Calculated properties

- γ-InSe:N (R3m) with 2% of Se replaced by N (3.4 × 10^20 cm^-3), bulk van der Waals crystal, ordered neutral dopants on the site next to 3 In in the layer's lower half along z, lattice fixed at undoped-host r2SCAN+rVV10 values, 3m site, without spin-orbit coupling: TASK on r²SCAN+rVV10 geometries (remark: not checked against measurements; another form is close in energy, and other methods may prefer it; its carriers are neither clearly free nor bound; the valence band edge is ill-defined) calculated mean energy of the minority-spin N p level in the gap relative to the VBM 0.13 eV, calculated bottom of the minority-spin N p level in the gap above the valence band edge 0.09 eV, calculated upper edge of the minority-spin N p in-gap level relative to the VBM 0.18 eV, filling of the minority-spin N p level in the gap 2.0 %, on-site N contribution to the minority-channel N p state in the forbidden gap 36 %